DFT results

At the rSCAN level, hexagonal tungsten trisulfide (P6/mmm, no. 191) (remark: doubtful: it includes the strain energy of another functional's geometry) shows an E − E(P4/nmm) of 47.90 meV/atom. At the SevenNet-0 (machine-learned potential) level, hexagonal cupric oxide (P6₃mc, no. 186) (remark: doubtful: it includes the strain energy of another functional's geometry) shows an E − E(P4/nmm) of -32.31 meV/atom.